Simulation summary

Task: estimate the ωB97X-D3(BJ) result for gaseous RuBr(CO)4⁺ (singlet, cation of: bromotetracarbonylruthenium).
Answer: max. bond angle C-Ru-C 171 °